DFT (PBEsol) gives trigonal Y9Al3SO2 (P-3m1) (-0.75% uniaxial strain parallel to [0001]) a density of states within about 0.4 eV of the Fermi energy of 0.586 states/eV per atom, an elastic strain energy of 0.408 meV/atom and a σ (uniaxial, tension positive) of -0.787 GPa.
SOGGA gives PtNi3S6 (R-3) (R-3 order with 12% unlike pairs) a density of states within about 0.4 eV of the Fermi energy of 0.578 states/eV per atom.